DFT results

When a surface Ge atom (bonded to 5 O; 1.5 Å below the surface's top heavy atom; one of 6 alike) of GeO₂(110) (rutile, clean surface) is calculated with HSE06 ΔSCF on r2SCAN+rVV10 geometries (remark: its lab check passed, but had no case like this; a 3p hole stands in for the 3d one; less sure, as electrons probably drifted into a level that the hole pulls down), the Ge 3d5/2 core-electron binding energy (CEBE) relative to vacuum after calibration to a single measured line is 39.45 eV and the germanium 3d5/2 core-electron binding energy shift (ΔCEBE) from the same level in the substrate is 0.71 eV.
We ran HSE06 ΔSCF on r2SCAN+rVV10 geometries on a surface Ge atom (bonded to H and 3 Ge; 0.4 Å below the adsorbate-free surface's top heavy atom) beside reacted HBr (split into Br (on Ge) and H (on Ge)) on bare Ge(100) p(2×2) surface with tilted dimers (adsorbate coverage of 0.78 per nm²) (remark: its lab check passed, but had no case like this; a 3p hole stands in for the 3d one; other products may be lower) and found that its Ge 3d5/2 binding energy (referenced to the vacuum level of the adsorbate-free surface, calibrated to one measured line) is 34.04 eV and its germanium 3d5/2 core-electron binding energy shift (ΔCEBE) from the same level in the substrate is 0.21 eV.
We ran RPBE ΔSCF on r2SCAN+rVV10 geometries on a Ge atom (in ClGe; bonded to Cl, and to 3 Ru of the surface) of reacted GeCl4 (split into ClGe (on Ru) and 3 × Cl (on Ru)) on pristine ruthenium (0001) substrate (adsorbate coverage of 0.99 per nm²) (remark: its lab check passed, but had no case like this; a 3p hole stands in for the 3d one; other products may be lower) and found that its Ge 3d5/2 binding energy (referenced to the Fermi level, calibrated to one measured line) is 29.03 eV.
When a surface Ge atom (bonded to H, Si and Ge, and to Si of the adsorbate; 0.1 Å above the adsorbate-free surface's top heavy atom) beside reacted SiCl2 (inserted into a surface Ge-Si bond) on Si0.5Ge0.5(100)-(2×1), with one H on each dimer atom (coverage 0.82 per nm²) is calculated with PBEsol ΔSCF on r2SCAN+rVV10 geometries (remark: its lab check passed, but had no case like this; one random arrangement of the alloy; a 3p hole stands in for the 3d one; other products may be lower), the Ge 3d5/2 binding energy (referenced to the vacuum level of the adsorbate-free surface, calibrated to one measured line) is 33.95 eV and the germanium 3d5/2 core-electron binding energy shift (ΔCEBE) from the same level in the substrate is 0.26 eV.